| crystal | system | functional | remark | result |
|---|---|---|---|---|
| isolated system of one neutral neon atom and one neutral arsenic atom | lowest state found, E(AB) − E(A) − E(B) | scalar-relativistic ωB97M-V | not checked against measurements | interaction energy (2.8 Å apart) 0.130 eV; interaction energy (3 Å apart) 0.062 eV; interaction energy (3.25 Å apart) 0.022 eV |
| isolated system of one neutral rubidium atom and one neutral cesium atom | lowest state found, E(AB) − E(A) − E(B) | scalar-relativistic Hartree-Fock | not checked against measurements | interaction energy (0.8 Å apart) 629.2 eV; interaction energy (0.9 Å apart) 408.7 eV; interaction energy (1 Å apart) 279.4 eV; interaction energy (1.1 Å apart) 197.3 eV; interaction energy (1.2 Å apart) 141.8 eV; interaction energy (1.3 Å apart) 103.2 eV |
| isolated system of one neutral germanium atom and one neutral thallium atom | lowest state found, E(AB) − E(A) − E(B) | scalar-relativistic CCSD(T) | not checked against measurements; lacks spin-orbit coupling, which matters here | interaction energy (1.8 Å apart) 5.081 eV; interaction energy (2 Å apart) 1.207 eV; interaction energy (2.2 Å apart) -0.766 eV; interaction energy (2.4 Å apart) -1.663 eV |
| isolated system of one neutral xenon atom and one neutral lutetium atom | lowest state found, E(AB) − E(A) − E(B) | scalar-relativistic LDA | not checked against measurements | interaction energy (0.4 Å apart) 8284.7 eV; interaction energy (0.45 Å apart) 5696.3 eV; interaction energy (0.5 Å apart) 4045.9 eV; interaction energy (0.6 Å apart) 2194.6 eV; interaction energy (0.7 Å apart) 1249.1 eV; interaction energy (0.8 Å apart) 737.6 eV |
| isolated system of one neutral silicon atom and one neutral mercury atom | lowest state found, E(AB) − E(A) − E(B) | scalar-relativistic ωB97M-V | not checked against measurements | interaction energy (1.2 Å apart) 54.62 eV; interaction energy (1.3 Å apart) 35.51 eV; interaction energy (1.4 Å apart) 23.16 eV; interaction energy (1.5 Å apart) 15.02 eV; interaction energy (1.6 Å apart) 9.608 eV; interaction energy (1.8 Å apart) 3.574 eV |
| an isolated pair of neutral Nb and Te atoms | lowest electronic state found, relative to the separate atoms | scalar-relativistic Hartree-Fock | not checked against measurements | interaction energy (0.8 Å apart) 622.1 eV; interaction energy (0.9 Å apart) 393.0 eV; interaction energy (1 Å apart) 259.8 eV; interaction energy (1.1 Å apart) 176.4 eV; interaction energy (1.2 Å apart) 121.3 eV; interaction energy (1.3 Å apart) 83.26 eV |
| isolated system of one neutral nickel atom and one neutral tellurium atom | lowest state found, E(AB) − E(A) − E(B) | scalar-relativistic ωB97M-V | not checked against measurements | interaction energy (0.3 Å apart) 8983.1 eV; interaction energy (0.35 Å apart) 6040.6 eV; interaction energy (0.4 Å apart) 4233.1 eV; interaction energy (0.45 Å apart) 3028.4 eV; interaction energy (0.5 Å apart) 2157.4 eV; interaction energy (0.6 Å apart) 1156.1 eV |
| isolated system of one neutral yttrium atom and one neutral lutetium atom | lowest state found, E(AB) − E(A) − E(B) | scalar-relativistic PBE0 | not checked against measurements | interaction energy (0.35 Å apart) 9367.1 eV; interaction energy (0.4 Å apart) 6409.8 eV; interaction energy (0.45 Å apart) 4518.2 eV; interaction energy (0.5 Å apart) 3225.1 eV; interaction energy (0.6 Å apart) 1679.4 eV; interaction energy (0.7 Å apart) 945.2 eV |
| isolated system of one neutral scandium atom and one neutral barium atom | lowest state found, E(AB) − E(A) − E(B) | scalar-relativistic r2SCAN | not checked against measurements | interaction energy (2 Å apart) 3.333 eV; interaction energy (2.2 Å apart) 1.097 eV; interaction energy (2.4 Å apart) -0.059 eV; interaction energy (2.6 Å apart) -0.618 eV |
| isolated system of one neutral phosphorus atom and one neutral chlorine atom | lowest state found, E(AB) − E(A) − E(B) | scalar-relativistic CCSD(T) | not checked against measurements | interaction energy (0.15 Å apart) 9228.5 eV; interaction energy (0.2 Å apart) 5323.9 eV; interaction energy (0.25 Å apart) 3347.4 eV; interaction energy (0.3 Å apart) 2273.2 eV; interaction energy (0.35 Å apart) 1653.1 eV; interaction energy (0.4 Å apart) 1203.4 eV |
| isolated system of one neutral copper atom and one neutral barium atom | lowest state found, E(AB) − E(A) − E(B) | scalar-relativistic LDA | not checked against measurements | interaction energy (0.3 Å apart) 9619.3 eV; interaction energy (0.35 Å apart) 6468.8 eV; interaction energy (0.4 Å apart) 4531.4 eV; interaction energy (0.45 Å apart) 3182.6 eV; interaction energy (0.5 Å apart) 2274.6 eV; interaction energy (0.6 Å apart) 1251.7 eV |
| isolated system of one neutral germanium atom and one neutral technetium atom | lowest state found, E(AB) − E(A) − E(B) | scalar-relativistic ωB97M-V | not checked against measurements | interaction energy (1.3 Å apart) 38.89 eV; interaction energy (1.4 Å apart) 23.75 eV; interaction energy (1.5 Å apart) 13.91 eV; interaction energy (1.6 Å apart) 7.455 eV; interaction energy (1.8 Å apart) 0.596 eV; interaction energy (2 Å apart) -1.858 eV |
| an isolated pair of neutral Ar and Ba atoms | lowest electronic state found, relative to the separate atoms | scalar-relativistic ωB97M-V | not checked against measurements | interaction energy (3.25 Å apart) 0.181 eV; interaction energy (3.5 Å apart) 0.111 eV; interaction energy (3.75 Å apart) 0.064 eV; interaction energy (4 Å apart) 0.031 eV |
| isolated system of one neutral helium atom and one neutral nickel atom | lowest state found, E(AB) − E(A) − E(B) | scalar-relativistic ωB97M-V | not checked against measurements | interaction energy (0.25 Å apart) 762.9 eV; interaction energy (0.3 Å apart) 490.7 eV; interaction energy (0.35 Å apart) 327.5 eV; interaction energy (0.4 Å apart) 226.1 eV; interaction energy (0.45 Å apart) 161.0 eV; interaction energy (0.5 Å apart) 117.6 eV |
| isolated system of one neutral yttrium atom and one neutral barium atom | lowest state found, E(AB) − E(A) − E(B) | scalar-relativistic Hartree-Fock | not checked against measurements | interaction energy (1.4 Å apart) 69.39 eV; interaction energy (1.5 Å apart) 49.60 eV; interaction energy (1.6 Å apart) 35.78 eV; interaction energy (1.8 Å apart) 18.56 eV; interaction energy (2 Å apart) 9.765 eV; interaction energy (2.2 Å apart) 5.136 eV |
| an isolated pair of neutral B and K atoms | lowest electronic state found, relative to the separate atoms | scalar-relativistic PBE0 | not checked against measurements | interaction energy (0.7 Å apart) 115.6 eV; interaction energy (0.8 Å apart) 72.53 eV; interaction energy (0.9 Å apart) 45.24 eV; interaction energy (1 Å apart) 28.53 eV; interaction energy (1.1 Å apart) 18.42 eV; interaction energy (1.2 Å apart) 12.29 eV |
| isolated system of one neutral boron atom and one neutral rhenium atom | lowest state found, E(AB) − E(A) − E(B) | scalar-relativistic r2SCAN | not checked against measurements; lacks spin-orbit coupling, which matters here | interaction energy (1.3 Å apart) 5.085 eV; interaction energy (1.4 Å apart) 0.991 eV; interaction energy (1.5 Å apart) -1.493 eV; interaction energy (1.6 Å apart) -2.905 eV |
| isolated system of one neutral antimony atom and one neutral lutetium atom | lowest state found, E(AB) − E(A) − E(B) | scalar-relativistic ωB97M-V | not checked against measurements | interaction energy (0.9 Å apart) 434.0 eV; interaction energy (1 Å apart) 276.5 eV; interaction energy (1.1 Å apart) 181.3 eV; interaction energy (1.2 Å apart) 120.6 eV; interaction energy (1.3 Å apart) 80.43 eV; interaction energy (1.4 Å apart) 53.36 eV |
| an isolated pair of neutral Ne and Pt atoms | lowest electronic state found, relative to the separate atoms | scalar-relativistic r2SCAN | not checked against measurements | interaction energy (0.6 Å apart) 636.5 eV; interaction energy (0.7 Å apart) 368.4 eV; interaction energy (0.8 Å apart) 223.0 eV |
| isolated system of one neutral phosphorus atom and one neutral molybdenum atom | lowest state found, E(AB) − E(A) − E(B) | scalar-relativistic CCSD(T) | not checked against measurements | interaction energy (0.2 Å apart) 11403.8 eV; interaction energy (0.25 Å apart) 6981.7 eV; interaction energy (0.3 Å apart) 4572.1 eV; interaction energy (0.35 Å apart) 3176.2 eV; interaction energy (0.4 Å apart) 2285.0 eV; interaction energy (0.45 Å apart) 1635.5 eV |
| an isolated pair of neutral K and Ag atoms | lowest electronic state found, relative to the separate atoms | scalar-relativistic r2SCAN | not checked against measurements | interaction energy (0.25 Å apart) 9337.4 eV; interaction energy (0.3 Å apart) 6235.0 eV; interaction energy (0.35 Å apart) 4232.8 eV; interaction energy (0.4 Å apart) 2957.8 eV; interaction energy (0.45 Å apart) 2137.4 eV; interaction energy (0.5 Å apart) 1585.2 eV |
| isolated system of one neutral cobalt atom and one neutral mercury atom | lowest state found, E(AB) − E(A) − E(B) | scalar-relativistic r2SCAN | not checked against measurements | interaction energy (0.35 Å apart) 7681.9 eV; interaction energy (0.4 Å apart) 5223.3 eV; interaction energy (0.45 Å apart) 3680.1 eV; interaction energy (0.5 Å apart) 2657.3 eV; interaction energy (0.6 Å apart) 1418.5 eV; interaction energy (0.7 Å apart) 780.9 eV |
| isolated system of one neutral phosphorus atom and one neutral lead atom | lowest state found, E(AB) − E(A) − E(B) | scalar-relativistic PBE0 | not checked against measurements; lacks spin-orbit coupling, which matters here | interaction energy (1.6 Å apart) 9.735 eV; interaction energy (1.8 Å apart) 2.081 eV; interaction energy (2 Å apart) -1.132 eV; interaction energy (2.2 Å apart) -2.197 eV |
| an isolated pair of neutral H and Ba atoms | lowest electronic state found, relative to the separate atoms | scalar-relativistic CCSD(T) | not checked against measurements | interaction energy (0.4 Å apart) 257.8 eV; interaction energy (0.45 Å apart) 194.5 eV; interaction energy (0.5 Å apart) 150.5 eV; interaction energy (0.6 Å apart) 93.53 eV; interaction energy (0.7 Å apart) 59.00 eV; interaction energy (0.8 Å apart) 37.70 eV |
| an isolated pair of neutral H and Ru atoms | lowest electronic state found, relative to the separate atoms | scalar-relativistic MP2 | not checked against measurements | interaction energy (0.25 Å apart) 580.8 eV; interaction energy (0.3 Å apart) 400.9 eV; interaction energy (0.35 Å apart) 284.6 eV; interaction energy (0.4 Å apart) 204.5 eV; interaction energy (0.45 Å apart) 148.0 eV; interaction energy (0.5 Å apart) 107.8 eV |
| isolated system of one neutral aluminum atom and one neutral arsenic atom | lowest state found, E(AB) − E(A) − E(B) | scalar-relativistic CCSD(T) | not checked against measurements | interaction energy (1.1 Å apart) 45.77 eV; interaction energy (1.2 Å apart) 30.77 eV; interaction energy (1.3 Å apart) 20.48 eV; interaction energy (1.4 Å apart) 13.22 eV; interaction energy (1.5 Å apart) 8.089 eV; interaction energy (1.6 Å apart) 4.509 eV |
| isolated system of one neutral cobalt atom and one neutral zinc atom | lowest state found, E(AB) − E(A) − E(B) | scalar-relativistic LDA | not checked against measurements | interaction energy (2 Å apart) -0.644 eV; interaction energy (2.2 Å apart) -1.051 eV |
| an isolated pair of neutral Si and Sb atoms | lowest electronic state found, relative to the separate atoms | scalar-relativistic r2SCAN | not checked against measurements | interaction energy (2.2 Å apart) -2.695 eV |
| isolated system of one neutral selenium atom and one neutral xenon atom | lowest state found, E(AB) − E(A) − E(B) | scalar-relativistic Hartree-Fock | not checked against measurements | interaction energy (1.3 Å apart) 74.82 eV; interaction energy (1.4 Å apart) 51.90 eV; interaction energy (1.5 Å apart) 35.86 eV; interaction energy (1.6 Å apart) 24.71 eV; interaction energy (1.8 Å apart) 11.78 eV; interaction energy (2 Å apart) 5.877 eV |
| an isolated pair of neutral Kr and Ag atoms | lowest electronic state found, relative to the separate atoms | scalar-relativistic Hartree-Fock | not checked against measurements | interaction energy (0.3 Å apart) 10199.4 eV; interaction energy (0.35 Å apart) 6906.8 eV; interaction energy (0.4 Å apart) 4910.6 eV; interaction energy (0.45 Å apart) 3458.0 eV; interaction energy (0.5 Å apart) 2483.8 eV; interaction energy (0.6 Å apart) 1395.2 eV |
| an isolated pair of neutral Ti and Br atoms | lowest electronic state found, relative to the separate atoms | scalar-relativistic r2SCAN | not checked against measurements | interaction energy (0.25 Å apart) 8270.3 eV; interaction energy (0.3 Å apart) 5400.2 eV; interaction energy (0.35 Å apart) 3740.9 eV; interaction energy (0.4 Å apart) 2613.3 eV; interaction energy (0.45 Å apart) 1827.5 eV; interaction energy (0.5 Å apart) 1316.5 eV |
| isolated system of one neutral titanium atom and one neutral manganese atom | lowest state found, E(AB) − E(A) − E(B) | scalar-relativistic PBE0 | not checked against measurements | interaction energy (1.1 Å apart) 27.68 eV; interaction energy (1.2 Å apart) 14.50 eV; interaction energy (1.3 Å apart) 7.082 eV; interaction energy (1.4 Å apart) 3.337 eV; interaction energy (1.5 Å apart) 1.649 eV; interaction energy (1.6 Å apart) 0.607 eV |